DFT results

Compound & Space group & Case & Functional & Remark & Surface energy γ [J/m^2] & lab value \\
\hline
hexagonal CdTe & P6$_3$mc, hexagonal & (10$\bar{1}$0) slab, 7.9 Å film & LDA & - & 0.31 & - \\
ordered Sn$_{0.25}$Si$_{0.75}$C & P3m1, trigonal & (11$\bar{2}$0) slab, 8.0 Å film & PET-OMat-S (machine-learned potential) & - & 1.91 & - \\
WAl5 & P6322 & (10-10) surface, 8.5 Å film & GGA-PBE & - & 2.02 & - \\
Hf$_3$N$_2$ & R3m, rhombohedral & (11$\bar{2}$0) slab, 6.4 Å film & SevenNet-0 (machine-learned potential) & - & 1.49 & - \\
PtPdCu2 & C2/m & (010) surface, 5.5 Å film & SevenNet-l3i5 (machine-learned potential) & - & 1.66 & - \\
InAlPSb & P3m1 & (11-20) surface, 4.3 Å film & GGA-PBEsol & - & 0.36 & - \\
ordered In$_{0.25}$Al$_{0.5}$Ga$_{0.25}$As$_{0.75}$Sb$_{0.25}$ & Cm, monoclinic & (010) slab, 10.4 Å film & GGA-PBEsol & - & 0.64 & - \\
brookite (TiO$_2$) & - & (010) slab, 4.6 Å film & LDA & doubtful: it includes the strain energy of another functional's geometry & 1.00 & TiO2 (brookite, Pbca): mean surface energy 1 J/m² (calorimetry) \\
CsRbClI & R3m & (11-20) surface, 7.7 Å film & vdW-DF-cx & doubtful: it includes the strain energy of another functional's geometry & 0.27 & - \\
Ge$_2$SbAuTe$_5$ & P3m1, trigonal & (11$\bar{2}$0) slab, 6.5 Å film & GGA-PBEsol & doubtful: it includes the strain energy of another functional's geometry & 0.45 & - \\
rutile MoO$_2$ & - & (001) slab, 6.7 Å film & revPBE & doubtful: it includes the strain energy of another functional's geometry & 1.15 & - \\
Li2MgTl & Fm-3m & (110) surface, 4.7 Å film & PET-MAD-S 1.6 (machine-learned potential) & - & 0.58 & - \\
Ta$_2$O$_5$ & Cmmm, orthorhombic & (110) slab, 3.7 Å film & GGA-PBEsol & - & 0.64 & - \\
scheelite-type PbWO$_4$ & - & (001) slab, 9.2 Å film & GGA-PBE & - & 0.26 & - \\
monoclinic Ga2S3 & Cc & (010) surface, 9.8 Å film & GGA-PBE & - & 0.41 & - \\
beta-MnO$_2$ & P4$_2$/mnm, tetragonal & (100) slab, 8.9 Å film & GGA-PBEsol & not the ground state; doubtful: it includes the strain energy of another functional's geometry & 1.09 & - \\